Calculated properties

At the r²SCAN level, Sr3Ni3Ga4 in R3m shows a (ρλ)_max (worst transport axis) of 88.9 ×10⁻¹⁶ Ω m².

At the r²SCAN+U level, Fr2PuO5 in P4/mmm shows a (ρλ)_max (worst transport axis) of 764 ×10⁻¹⁶ Ω m².

According to r²SCAN, Zr3InC in Cmcm has a (ρλ)_max (worst transport axis) of 37.3 ×10⁻¹⁶ Ω m².

At the r²SCAN level, Pd6Ge2P in P-62m shows a (ρλ)_max (worst transport axis) of 27.6 ×10⁻¹⁶ Ω m².

At the r²SCAN level, CrRhAl5 in P4/mmm shows a (ρλ)_max (worst transport axis) of 19.4 ×10⁻¹⁶ Ω m² and a transport spin polarization of 9 %.

According to r²SCAN, Ti5Ga2P2 in Cmce has a (ρλ)_max (worst transport axis) of 29.7 ×10⁻¹⁶ Ω m².

At the r²SCAN+rVV10 level, In5Bi2Te in Cm shows a (ρλ)_max (worst transport axis) of 18.5 ×10⁻¹⁶ Ω m².

At the r²SCAN level, Hf6Ru5Rh in Immm shows a (ρλ)_max (worst transport axis) of 20.8 ×10⁻¹⁶ Ω m².

According to r²SCAN, Zr2NiIr in Pmn2_1 has a (ρλ)_max (worst transport axis) of 16.1 ×10⁻¹⁶ Ω m².

According to r²SCAN, TaV2B4 in Immm has a (ρλ)_max (worst transport axis) of 12.0 ×10⁻¹⁶ Ω m².

At the r²SCAN+rVV10 level, CdBiSb in P1 shows a (ρλ)_max (worst transport axis) of 27.9 ×10⁻¹⁶ Ω m².

According to r²SCAN+rVV10, Ca4InN in Cmcm has a (ρλ)_max (worst transport axis) of 295 ×10⁻¹⁶ Ω m² and a transport spin polarization of 49 %.